Calculated properties

Calculations on the (001) facet of C16H12N2ClF in P-1 with the study of adsorption in HSE06+D4 (starting from r2SCAN's structures) yield an E_ads of H2O (HSE06+D4) of -0.27 eV.